Calculated properties

At the DFT (LDA) level, CdMnZnTe3 (Imm2) shows a total magnetic moment per atom of 0.83 μ_B/atom.

At the r2SCAN+rVV10 level, a 2D form of VCrP2Se8 (C2) (1-layer-thick film) shows a total magnetic moment per atom of 0.42 μ_B/atom.

At the DFT-PBEsol level, a (110) slab of Fe3Sn (Fm-3m) (8.4 Å thick film) shows a total magnetic moment per atom of 1.76 μ_B/atom.

At the DFT-PBE level, CeAgCuGe2 (I-4m2) shows a total magnetic moment per atom of 0.16 μ_B/atom.

At the DFT (r2SCAN) level, a (001)-oriented film of FeMoSi2 (film thickness ~9 Å, plane indexed on the ordered lattice, Cr replacing the outermost Mo atoms) shows a total magnetic moment per atom of 0.88 μ_B/atom.

According to DFT (r2SCAN), lacunar spinel Mo4GaS8 (F-43m) has a total magnetic moment per atom of 0.07 μ_B/atom.

At the DFT (r2SCAN) level, a (010) slab of RuTiO4 (Cmmm) (13.3 Å thick film) shows a total magnetic moment per atom of 0.33 μ_B/atom.

At the DFT-PBE level, a (001) slab of B31 manganese phosphide (5.8 Å thick film) shows a total magnetic moment per atom of 1.04 μ_B/atom.

According to DFT (r2SCAN), CoNiSi2 (Pmm2) has a total magnetic moment per atom of 0.12 μ_B/atom.

At the DFT-PBEsol level, a (111)-oriented film of Ni3Fe (ca. 8 Å thick, outermost nickel exchanged for platinum) shows a total magnetic moment per atom of 1.06 μ_B/atom.

At the DFT-PBEsol level, MgCrPCl (Pmm2) shows a total magnetic moment per atom of 1.00 μ_B/atom.

According to DFT (LDA), the (001) surface of KFeSe2 (C2/c) (7.8 Å film) (remark: not the ground state) has a total magnetic moment per atom of 0.62 μ_B/atom.

According to DFT-PBEsol, a (111) slab of L12 Fe3Ni (4.0 Å thick film) (remark: doubtful) has a total magnetic moment per atom of 2.23 μ_B/atom.

According to DFT-PBEsol, a (001)-oriented film of LiTiO2 (ca. 8 Å thick, outermost titanium exchanged for nickel) has a total magnetic moment per atom of 0.17 μ_B/atom.

According to DFT-PBE, a (001) slab of MnTe2 (manganese ditelluride) (Fd-3m) (8.2 Å thick film) has a total magnetic moment per atom of 1.02 μ_B/atom.

According to DFT (LDA), VSnS4 (P2/m) has a total magnetic moment per atom of 0.09 μ_B/atom.

According to HSEsol, TiBrCl (P4/nmm) has a total magnetic moment per atom of 0.67 μ_B/atom.

At the rev-vdW-DF2 level, Fe2PCl (P4mm) shows a total magnetic moment per atom of 1.06 μ_B/atom.

According to MS2, Na4RuIrO6 (C2) has a total magnetic moment per atom of 0.25 μ_B/atom.

According to rev-vdW-DF2, a 2D form of O1-cobalt dioxide (P-3m1) (2L) has a total magnetic moment per atom of 0.28 μ_B/atom.

At the DFT-PBE level, a (001) slab of beta-iron monoboride (8.0 Å thick film) shows a total magnetic moment per atom of 0.92 μ_B/atom.

At the PW91 level, a 2D form of CrNbSe4 shows a total magnetic moment per atom of 0.41 μ_B/atom.

At the DFT-PBEsol level, a (001) slab of rock-salt europium monoxide (5.1 Å thick film) shows a total magnetic moment per atom of 3.49 μ_B/atom.

According to DFT (LDA), a 2D form of FeCl2 (ferrous chloride) (R-3m) (3L) has a total magnetic moment per atom of 1.33 μ_B/atom.